DFT results

Calculations on the (100) surface of La4InTe3 (space group I4/mmm) (9.6 Å film) with MACE-MPA-0 (machine-learned potential) yield a γ$_{surf}$ of 0.46 J m-2.

Calculations on neutral Vac$_{Pt}$ (next to 12 Pt) in Pt$_{7}$Ge (space group Fm$\bar{3}$m, No. 225) (32-atom supercell) with GGA-PBEsol yield an electronic DOS in a window of about ±0.4 eV centered on the Fermi energy of 0.957 states/eV per atom.

Calculations on BaAg$_{2}$GeS$_{4}$ (space group I222, No. 23) with optB86b-vdW yield a calculated min. direct gap of 1.079 eV.

With TM, we obtain for HfZrTaWSi2 (space group Pmn21) an electronic DOS in a window of about ±0.4 eV centered on the Fermi energy of 0.284 states/eV per atom.

With HSE, we obtain for the (110) surface of CdZnS2 (space group I-42d) (7.9 Å film) a calculated band gap of 3.05 eV.

Calculations on SbAsAg2Se4 (space group P2/m) with PET-OMat-S (machine-learned potential) yield an E$_{mix}$ (ref. SbAgSe$_{2}$ and AsAgSe$_{2}$, both R$\bar{3}$m) of 7.462 meV/atom.

Calculations on MgRhCoSi(110) (space group F$\bar{4}$3m, No. 216) (thickness t = 6.2 Å) with r²SCAN yield a mean nearest-neighbor separation of 2.451 angstrom, a vertical distance between the film's topmost and bottommost nuclei of 5.094 angstrom and a minimum nearest-neighbour distance of 2.356 angstrom.

With AM05, we obtain for Rh$_{2}$Ni$_{2}$AsP (space group P4mm, No. 99) (remark: doubtful: the average over energy may be far from the value at the Fermi level itself, and can even change the other way) an electronic DOS in a window of about ±0.4 eV centered on the Fermi energy of 0.231 states/eV per atom.

Calculations on a neutral Os vacancy in Cs2OsCl6 (space group Fm-3m) (36-atom cell) with GGA-PBEsol yield an electronic DOS in a window of about ±0.4 eV centered on the Fermi energy of 0.702 states/eV per atom, a degree of spin polarisation around E$_{F}$ of -9.83 %, a total spin magnetic moment of the cell of 7.893 Bohr magnetons and a largest local magnetic moment (spin contribution) of 1.857 Bohr magnetons.

Calculations on BaPt$_{2}$InSn(010) (space group P2$_{1}$/m, No. 11) (thickness t = 9.3 Å) with GGA-PBEsol yield an electronic DOS in a window of about ±0.2 eV centered on the Fermi energy of 0.530 states/eV per atom.

Calculations on a two-dimensional (2D) nanosheet of PtSn$_{2}$Nb$_{2}$S$_{10}$ (space group Cm, No. 8) (2 layers thick) with HISS yield a calculated band gap of 0.46 eV.

Calculations on zinc telluride (ZnTe) with r²SCAN yield a lattice parameter a of 6.114 angstrom. Experimentally, it has a = 6.104 Å (300 K).

Calculations on Cs$_{2}$TcBr$_{4}$I$_{2}$(101) (space group I4/mmm, No. 139) (thickness t = 12.4 Å) with r²SCAN+SOC yield an electronic DOS in a window of about ±0.2 eV centered on the Fermi energy of 1.318 states/eV per atom.

Calculations on Li substituting for Pd in SrPd2GeP (space group I4mm) (1 in 10) with r²SCAN yield a lattice parameter a of 4.306 angstrom, a lattice constant c of 10.09 angstrom, an average distance from the dopant site to its 4 nearest neighbors of 2.574 angstrom and an atomic volume change ΔΩ/Ω$_{0}$ of -0.018 %.

With r²SCAN+rVV10, we obtain for Si substituting for Al in Ni2AlO4 (space group I41/amd) (1 in 4) a substitution energy of -0.58 eV.

Calculations on CsCl-type LiTl(110) (thickness t = 21.7 Å) with GGA-PBEsol yield an electron work function of 3.59 eV.